Simulation summary

CoRhBi (space group F$\bar{4}$3m) (double counting: fixed, bands: r2scan, kelvin: 600) was studied in r2SCAN+DMFT at 600 K with a fixed double counting, paramagnetic, where its gap in the paramagnetic DMFT spectral function equals 0.0 eV, its largest PM-state long-lived site magnetic moment along one axis calculated with DMFT equals 0.49 μB and its maximum DMFT instantaneous local moment √⟨m_z²⟩ equals 1.46 μB.
CrTi$_2$N$_3$ (space group Immm) (double counting: following, bands: r2scan, kelvin: 600) was studied in r2SCAN+DMFT at 600 K, paramagnetic, where its gap in the paramagnetic DMFT spectral function equals 0.0 eV, its largest PM-state long-lived site magnetic moment along one axis calculated with DMFT equals 1.40 μB and its maximum DMFT instantaneous local moment √⟨m_z²⟩ equals 2.09 μB.
Within r2SCAN+DMFT at 600 K with a fixed double counting, paramagnetic, Rb6Ti7Te14 (space group P-3) is found to have a gap in the paramagnetic DMFT spectral function of 0.0 eV, a maximum DMFT instantaneous local moment √⟨m_z²⟩ of 1.60 μB and a largest PM-state long-lived site magnetic moment along one axis calculated with DMFT of 0.70 μB.
Within r2SCAN+DMFT at 600 K with a fixed double counting, paramagnetic, LaCo$_2$Ni$_3$ (space group Pmma) (double counting: fixed, bands: r2scan, kelvin: 600) is found to have a gap in the paramagnetic DMFT spectral function of 0.0 eV, a largest PM-state long-lived site magnetic moment along one axis calculated with DMFT of 0.78 μB and a maximum DMFT instantaneous local moment √⟨m_z²⟩ of 1.54 μB.
Within r2SCAN+DMFT at 600 K with a fixed double counting, paramagnetic, BaPd4Sn12 (space group Im-3) is found to have a gap in the paramagnetic DMFT spectral function of 0.0 eV, a DMFT mass enhancement of 1.00, a Sommerfeld coefficient γ per formula unit from DMFT of 18.1 mJ/(mol K²), a maximum DMFT instantaneous local moment √⟨m_z²⟩ of 0.72 μB and a largest PM-state long-lived site magnetic moment along one axis calculated with DMFT of 0.00 μB.
Within r2SCAN+DMFT at 600 K with a fixed double counting, paramagnetic, HfNiSi (space group Pnma) (double counting: fixed, bands: r2scan, kelvin: 600) is found to have a gap in the paramagnetic DMFT spectral function of 0.0 eV, a DMFT mass enhancement of 1.12, a Sommerfeld coefficient γ per formula unit from DMFT of 0.9 mJ/(mol K²), a largest PM-state long-lived site magnetic moment along one axis calculated with DMFT of 0.00 μB and a maximum DMFT instantaneous local moment √⟨m_z²⟩ of 0.99 μB.
Within PBEsol+DMFT at 600 K with a fixed double counting, paramagnetic, Fe3Cu2ZnAl4 (space group Pmmm) (double counting: fixed, bands: pbesol, kelvin: 600) is found to have a gap in the paramagnetic DMFT spectral function of 0.0 eV, a DMFT mass enhancement of 1.80, a Sommerfeld coefficient γ per formula unit from DMFT of 38.6 mJ/(mol K²), a largest PM-state long-lived site magnetic moment along one axis calculated with DMFT of 1.02 μB and a maximum DMFT instantaneous local moment √⟨m_z²⟩ of 1.92 μB.
Pd$_2$CoSi (space group Pnma) (double counting: fixed, bands: r2scan, kelvin: 600) was studied in r2SCAN+DMFT at 600 K with a fixed double counting, paramagnetic, where its gap in the paramagnetic DMFT spectral function equals 0.0 eV, its largest PM-state long-lived site magnetic moment along one axis calculated with DMFT equals 0.86 μB and its maximum DMFT instantaneous local moment √⟨m_z²⟩ equals 1.53 μB.